Simulation summary

| Compound | Case | Functional | Vertical position of N above the clean surface's outermost atoms [Å] | Shortest N–Ir distance [Å] | Atoms-in-molecules (AIM) charge of nitrogen [e] |
|---|---|---|---|---|---|
| saddle point for N migration into the Ir(111) surface | 1.7 N atoms/nm², between its most stable site on the surface and that up to 2.15 Å deep | rev-vdW-DF2 | -0.17 | 1.89 | -0.84 |